{"compound": "CaLaSn2", "space_group": "Amm2", "method": "DFT-r2SCAN", "volume per atom [Å³/atom]": 31}
{"compound": "Hf2Cr2C3", "space_group": "C2/m", "system": "without spin polarization", "method": "DFT-r2SCAN", "mass density [g/cm³]": 10.20, "E_coh [eV atom⁻¹]": 6.62, "density of states at the Fermi energy [per eV per atom]": 0.579}
{"compound": "FeCo4", "space_group": "I4/m", "system": "(121)-oriented surface", "method": "DFT-r2SCAN", "surface energy γ [J m-2]": 2.5}
{"compound": "Sb8Te3", "space_group": "R-3m", "system": "(01-18) surface", "method": "r2SCAN+rVV10", "work function Φ [eV]": 4.3}
{"compound": "BaRh3Ga2", "space_group": "P6/mmm", "method": "DFT-r2SCAN", "net magnetization [Bohr magnetons per atom]": 0.0}
{"compound": "Ag2HgSiSe4", "space_group": "I-42m", "method": "DFT-r2SCAN", "formation energy from the elements [eV atom⁻¹]": -0.3}
{"compound": "MnNi2", "space_group": "Immm", "method": "DFT-r2SCAN", "volume per atom [Å³/atom]": 11}
{"compound": "α-GaO(OH)", "space_group": "Pnma", "method": "DFT-HSE06", "net magnetization [Bohr magnetons per atom]": 0.0}